When cubic BaTiO3 in Pm-3m, no. 221 (under +4.5% shear between [001] and [110]) is calculated with DFT-PBEsol, the mean clamped-ion dielectric constant is 6.796 and the polarization-averaged long-wavelength refractive index is 2.607. When unstrained BaTiO3 (P4mm) is measured, the electronic permittivity is 5.76 (approximate, square of visible refractive index 2.4). When unstrained BaTiO3 (cubic, Pm-3m) is measured, the refractive index is 2.4 (single crystal, approximate, above Curie point, interferometry).
When ordered Rb0.5K0.5PbP in P3m1, no. 156 is calculated with PET-MAD-S 1.6 (machine-learned potential), the Voigt–Reuss–Hill shear modulus is 16.67 GPa, the Young's modulus (Voigt–Reuss–Hill average) is 41.37 GPa, the C11 is 48.41 GPa, the C12 is 16.52 GPa, the C13 is 16.59 GPa and the C33 is 43.40 GPa.